Simulation summary

Ba8In8O19 (Cm); HSE06; E_f: -2.07 eV/atom